ordered BaSe0.5S0.5 (Pmmn); r²SCAN+rVV10; rms displacement u_rms of S along [100] at T = 298 K: 0.103 Å; r.m.s. amplitude of vibration of sulfur parallel to the b axis at 298 K: 0.111 Å; 298 K rms displacement ⟨u_c²⟩^(1/2) of sulfur atoms: 0.105 Å
inverse spinel Zn2SnO4 (P4_122); r2SCAN; 298 K rms displacement ⟨u_c²⟩^(1/2) of zinc atoms: 0.078 Å; rms thermal displacement of Zn atoms normal to the c axis at 298 K: 0.078 Å; 298 K rms displacement ⟨u_c²⟩^(1/2) of tin atoms: 0.062 Å; rms thermal displacement of Sn atoms normal to the c axis at 298 K: 0.062 Å; 298 K rms displacement ⟨u_c²⟩^(1/2) of oxygen atoms: 0.075 Å; rms thermal displacement of O atoms normal to the c axis at 298 K: 0.075 Å
Co3Al3Si (R-3m); r2SCAN; 298 K rms displacement ⟨u_c²⟩^(1/2) of cobalt atoms: 0.062 Å; rms thermal displacement of Co atoms normal to the c axis at 298 K: 0.063 Å; 298 K rms displacement ⟨u_c²⟩^(1/2) of aluminum atoms: 0.065 Å; rms thermal displacement of Al atoms normal to the c axis at 298 K: 0.077 Å; 298 K rms displacement ⟨u_c²⟩^(1/2) of silicon atoms: 0.097 Å; rms thermal displacement of Si atoms normal to the c axis at 298 K: 0.063 Å
o-TbMnO3; r²SCAN+U; rms displacement u_rms of Tb along [100] at T = 298 K: 0.063 Å; r.m.s. amplitude of vibration of terbium parallel to the b axis at 298 K: 0.067 Å; 298 K rms displacement ⟨u_c²⟩^(1/2) of terbium atoms: 0.068 Å; rms displacement u_rms of Mn along [100] at T = 298 K: 0.069 Å; r.m.s. amplitude of vibration of manganese parallel to the b axis at 298 K: 0.058 Å; 298 K rms displacement ⟨u_c²⟩^(1/2) of manganese atoms: 0.060 Å
CaCuO2 (P4/mmm); r2SCAN; 298 K rms displacement ⟨u_c²⟩^(1/2) of calcium atoms: 0.076 Å; rms thermal displacement of Ca atoms normal to the c axis at 298 K: 0.077 Å; 298 K rms displacement ⟨u_c²⟩^(1/2) of copper atoms: 0.088 Å; rms thermal displacement of Cu atoms normal to the c axis at 298 K: 0.057 Å; 298 K rms displacement ⟨u_c²⟩^(1/2) of oxygen atoms: 0.106 Å; rms thermal displacement of O atoms normal to the c axis at 298 K: 0.076 Å
Ho2SiO4Se (Pbcm); r2SCAN; rms displacement u_rms of O along [100] at T = 298 K: 0.073 Å; r.m.s. amplitude of vibration of oxygen parallel to the b axis at 298 K: 0.074 Å; 298 K rms displacement ⟨u_c²⟩^(1/2) of oxygen atoms: 0.076 Å; rms displacement u_rms of Se along [100] at T = 298 K: 0.083 Å; r.m.s. amplitude of vibration of selenium parallel to the b axis at 298 K: 0.090 Å; 298 K rms displacement ⟨u_c²⟩^(1/2) of selenium atoms: 0.080 Å
Y3GaS6 (Cmc21); r2SCAN; rms displacement u_rms of Y along [100] at T = 298 K: 0.086 Å; r.m.s. amplitude of vibration of yttrium parallel to the b axis at 298 K: 0.092 Å; 298 K rms displacement ⟨u_c²⟩^(1/2) of yttrium atoms: 0.086 Å; rms displacement u_rms of Ga along [100] at T = 298 K: 0.098 Å; r.m.s. amplitude of vibration of gallium parallel to the b axis at 298 K: 0.091 Å; 298 K rms displacement ⟨u_c²⟩^(1/2) of gallium atoms: 0.082 Å
Ti5B6 (Cmmm); r2SCAN; rms displacement u_rms of Ti along [100] at T = 298 K: 0.050 Å; r.m.s. amplitude of vibration of titanium parallel to the b axis at 298 K: 0.048 Å; 298 K rms displacement ⟨u_c²⟩^(1/2) of titanium atoms: 0.049 Å; rms displacement u_rms of B along [100] at T = 298 K: 0.056 Å; r.m.s. amplitude of vibration of boron parallel to the b axis at 298 K: 0.062 Å; 298 K rms displacement ⟨u_c²⟩^(1/2) of boron atoms: 0.062 Å
Sr2PtN2 (I4/mmm); r2SCAN; 298 K rms displacement ⟨u_c²⟩^(1/2) of strontium atoms: 0.082 Å; rms thermal displacement of Sr atoms normal to the c axis at 298 K: 0.086 Å; 298 K rms displacement ⟨u_c²⟩^(1/2) of platinum atoms: 0.073 Å; rms thermal displacement of Pt atoms normal to the c axis at 298 K: 0.083 Å; 298 K rms displacement ⟨u_c²⟩^(1/2) of nitrogen atoms: 0.080 Å; rms thermal displacement of N atoms normal to the c axis at 298 K: 0.100 Å
EuZnSbF (P4/nmm); r2SCAN; 298 K rms displacement ⟨u_c²⟩^(1/2) of europium atoms: 0.128 Å; rms thermal displacement of Eu atoms normal to the c axis at 298 K: 0.102 Å; 298 K rms displacement ⟨u_c²⟩^(1/2) of zinc atoms: 0.139 Å; rms thermal displacement of Zn atoms normal to the c axis at 298 K: 0.123 Å; 298 K rms displacement ⟨u_c²⟩^(1/2) of antimony atoms: 0.115 Å; rms thermal displacement of Sb atoms normal to the c axis at 298 K: 0.104 Å
HoCrTeO6 (P-31c); r²SCAN+U; 298 K rms displacement ⟨u_c²⟩^(1/2) of holmium atoms: 0.059 Å; rms thermal displacement of Ho atoms normal to the c axis at 298 K: 0.068 Å; 298 K rms displacement ⟨u_c²⟩^(1/2) of chromium atoms: 0.067 Å; rms thermal displacement of Cr atoms normal to the c axis at 298 K: 0.054 Å; 298 K rms displacement ⟨u_c²⟩^(1/2) of tellurium atoms: 0.058 Å; rms thermal displacement of Te atoms normal to the c axis at 298 K: 0.050 Å
Sr2MgAs2 (Cmc2_1); r²SCAN+rVV10; rms displacement u_rms of As along [100] at T = 298 K: 0.085 Å; r.m.s. amplitude of vibration of arsenic parallel to the b axis at 298 K: 0.097 Å; 298 K rms displacement ⟨u_c²⟩^(1/2) of arsenic atoms: 0.104 Å
In2AlVO6 (R3); r²SCAN+U; 298 K rms displacement ⟨u_c²⟩^(1/2) of indium atoms: 0.070 Å; rms thermal displacement of In atoms normal to the c axis at 298 K: 0.060 Å; 298 K rms displacement ⟨u_c²⟩^(1/2) of aluminum atoms: 0.065 Å; rms thermal displacement of Al atoms normal to the c axis at 298 K: 0.061 Å; 298 K rms displacement ⟨u_c²⟩^(1/2) of vanadium atoms: 0.061 Å; rms thermal displacement of V atoms normal to the c axis at 298 K: 0.057 Å
double perovskite Sr2CdWO6 (P2_1/c); r2SCAN; rms displacement u_rms of W along [100] at T = 298 K: 0.062 Å; r.m.s. amplitude of vibration of tungsten parallel to the b axis at 298 K: 0.062 Å; 298 K rms displacement ⟨u_c²⟩^(1/2) of tungsten atoms: 0.061 Å; rms displacement u_rms of O along [100] at T = 298 K: 0.095 Å; r.m.s. amplitude of vibration of oxygen parallel to the b axis at 298 K: 0.097 Å; 298 K rms displacement ⟨u_c²⟩^(1/2) of oxygen atoms: 0.096 Å
YMnAlS4 (Imma); r2SCAN; rms displacement u_rms of Y along [100] at T = 298 K: 0.100 Å; r.m.s. amplitude of vibration of yttrium parallel to the b axis at 298 K: 0.083 Å; 298 K rms displacement ⟨u_c²⟩^(1/2) of yttrium atoms: 0.102 Å; rms displacement u_rms of Mn along [100] at T = 298 K: 0.118 Å; r.m.s. amplitude of vibration of manganese parallel to the b axis at 298 K: 0.131 Å; 298 K rms displacement ⟨u_c²⟩^(1/2) of manganese atoms: 0.115 Å
LiGeNbO5 (Pnma); r2SCAN; rms displacement u_rms of Li along [100] at T = 298 K: 0.198 Å; r.m.s. amplitude of vibration of lithium parallel to the b axis at 298 K: 0.164 Å; 298 K rms displacement ⟨u_c²⟩^(1/2) of lithium atoms: 0.134 Å; rms displacement u_rms of Ge along [100] at T = 298 K: 0.076 Å; r.m.s. amplitude of vibration of germanium parallel to the b axis at 298 K: 0.065 Å; 298 K rms displacement ⟨u_c²⟩^(1/2) of germanium atoms: 0.066 Å
MgScInS4 (Imma); r2SCAN; rms displacement u_rms of Mg along [100] at T = 298 K: 0.105 Å; r.m.s. amplitude of vibration of magnesium parallel to the b axis at 298 K: 0.110 Å; 298 K rms displacement ⟨u_c²⟩^(1/2) of magnesium atoms: 0.113 Å; rms displacement u_rms of Sc along [100] at T = 298 K: 0.100 Å; r.m.s. amplitude of vibration of scandium parallel to the b axis at 298 K: 0.092 Å; 298 K rms displacement ⟨u_c²⟩^(1/2) of scandium atoms: 0.097 Å
NiCr2S4 (C2/m); r2SCAN; rms displacement u_rms of Ni along [100] at T = 298 K: 0.087 Å; r.m.s. amplitude of vibration of nickel parallel to the b axis at 298 K: 0.090 Å; 298 K rms displacement ⟨u_c²⟩^(1/2) of nickel atoms: 0.089 Å; rms displacement u_rms of Cr along [100] at T = 298 K: 0.076 Å; r.m.s. amplitude of vibration of chromium parallel to the b axis at 298 K: 0.073 Å; 298 K rms displacement ⟨u_c²⟩^(1/2) of chromium atoms: 0.072 Å
Ba2GdInSe5 (Cmc2_1); r²SCAN+rVV10; rms displacement u_rms of In along [100] at T = 298 K: 0.104 Å; r.m.s. amplitude of vibration of indium parallel to the b axis at 298 K: 0.129 Å; 298 K rms displacement ⟨u_c²⟩^(1/2) of indium atoms: 0.116 Å; rms displacement u_rms of Se along [100] at T = 298 K: 0.101 Å; r.m.s. amplitude of vibration of selenium parallel to the b axis at 298 K: 0.109 Å; 298 K rms displacement ⟨u_c²⟩^(1/2) of selenium atoms: 0.109 Å
YHf3N4 (P6_3/mmc); r2SCAN; 298 K rms displacement ⟨u_c²⟩^(1/2) of yttrium atoms: 0.054 Å; rms thermal displacement of Y atoms normal to the c axis at 298 K: 0.051 Å; 298 K rms displacement ⟨u_c²⟩^(1/2) of hafnium atoms: 0.053 Å; rms thermal displacement of Hf atoms normal to the c axis at 298 K: 0.054 Å; 298 K rms displacement ⟨u_c²⟩^(1/2) of nitrogen atoms: 0.061 Å; rms thermal displacement of N atoms normal to the c axis at 298 K: 0.062 Å
ordered In0.5Al0.5S (C2/m); r²SCAN+rVV10; rms displacement u_rms of S along [100] at T = 298 K: 0.110 Å; r.m.s. amplitude of vibration of sulfur parallel to the b axis at 298 K: 0.107 Å; 298 K rms displacement ⟨u_c²⟩^(1/2) of sulfur atoms: 0.120 Å
PrBi2O4Br (P4/mmm); r2SCAN; 298 K rms displacement ⟨u_c²⟩^(1/2) of praseodymium atoms: 0.093 Å; rms thermal displacement of Pr atoms normal to the c axis at 298 K: 0.070 Å; 298 K rms displacement ⟨u_c²⟩^(1/2) of bismuth atoms: 0.082 Å; rms thermal displacement of Bi atoms normal to the c axis at 298 K: 0.079 Å; 298 K rms displacement ⟨u_c²⟩^(1/2) of oxygen atoms: 0.099 Å; rms thermal displacement of O atoms normal to the c axis at 298 K: 0.082 Å
YPtGe (Pnma); r2SCAN; rms displacement u_rms of Ge along [100] at T = 298 K: 0.093 Å; r.m.s. amplitude of vibration of germanium parallel to the b axis at 298 K: 0.069 Å; 298 K rms displacement ⟨u_c²⟩^(1/2) of germanium atoms: 0.073 Å
Cu2Cr3TiS8 (R-3m); r2SCAN; 298 K rms displacement ⟨u_c²⟩^(1/2) of sulfur atoms: 0.081 Å; rms thermal displacement of S atoms normal to the c axis at 298 K: 0.082 Å